Simulation summary

At the r2SCAN level, Al3In4Sb7 (R3m) (+3% (0001) biaxial strain, out-of-plane dimension fixed) shows an E_strain of 20.12 meV/atom and a mean in-plane stress (negative in compression) of 3.068 GPa.
At the PBEsol level, AgAu3Hg4S4 (P-1) (+3% (100) biaxial strain, out-of-plane dimension fixed) shows an E_strain of 9.866 meV/atom and a mean in-plane stress (negative in compression) of 2.099 GPa.
According to mBEEF, H6MgSr2 (P-3m1) (uniaxial strain ∥ [11-20]: -1%) has an E_strain of 0.407 meV/atom and a tension-positive uniaxial stress of -0.851 GPa.
At the GFN1-xTB (tight binding) level, Al5GaInP7 (R3m) (biaxially strained by +2% in the (0001) plane) shows an E_strain of 7.673 meV/atom and a mean in-plane stress (negative in compression) of 2.683 GPa.
At the PBEsol level, Al4Pd5Y (P4/mmm) (uniaxial strain ∥ [100]: +1.5%) (remark: doubtful: the k-mesh, or the interpolation on it, may be too coarse) shows an E_strain of 1.174 meV/atom and a tension-positive uniaxial stress of 1.529 GPa.
At the PET-OMat-S (machine-learned potential) level, KCO2H (Cmcm) (biaxially strained by -2% in the (100) plane) shows an E_strain of 1.371 meV/atom and a mean in-plane stress (negative in compression) of -0.759 GPa.
According to r2SCAN, ordered Mg0.5Zn0.5O (C2/m) (biaxially strained by -1.5% in the (001) plane) has an E_strain of 5.269 meV/atom and a mean in-plane stress (negative in compression) of -5.878 GPa.
According to EAM (force field), Co3Al2 (R-3m) (+1.6% uniaxial strain along [0001]) has an E_strain of 1.172 meV/atom and a tension-positive uniaxial stress of 1.668 GPa.
According to rev-vdW-DF2, AsPPo3 (P2/c) (biaxially strained by +1.5% in the (100) plane) has an E_strain of 2.789 meV/atom and a mean in-plane stress (negative in compression) of 0.936 GPa.
At the PET-OMat-S (machine-learned potential) level, Al3Mn (P4_2/mnm) (biaxially strained by -0.8% in the (001) plane) shows an E_strain of 0.844 meV/atom and a mean in-plane stress (negative in compression) of -1.044 GPa.
At the PET-OMat-S (machine-learned potential) level, Nb7Ni (R-3m) (uniaxial strain ∥ [11-20]: -0.5%) shows an E_strain of 0.094 meV/atom and a tension-positive uniaxial stress of -0.359 GPa.
According to PBEsol, Al2B6N5P3 (P3m1) (uniaxial strain ∥ [1-100]: +2%) has an E_strain of 3.416 meV/atom and a tension-positive uniaxial stress of 5.091 GPa.
According to MACE-MPA-0 (machine-learned potential), LaO6Sr2Ta (C2/m) (biaxially strained by -2% in the (001) plane) has an E_strain of 6.512 meV/atom and a mean in-plane stress (negative in compression) of -3.372 GPa.
According to PET-MAD-S 1.6 (machine-learned potential), CV2 (P-3m1) (+2.4% uniaxial strain along [0001]) has an E_strain of 8.215 meV/atom and a tension-positive uniaxial stress of 9.886 GPa.
At the Stillinger-Weber (force field) level, ordered Cd0.75Hg0.25S (Amm2) (biaxially strained by +0.75% in the (010) plane) shows an E_strain of 1.370 meV/atom and a mean in-plane stress (negative in compression) of 1.055 GPa.
According to PET-MAD-S 1.6 (machine-learned potential), W4ReMo3Sn4 (Amm2) (+1.5% biaxial strain in the (100) plane) has an E_strain of 5.416 meV/atom and a mean in-plane stress (negative in compression) of 3.023 GPa.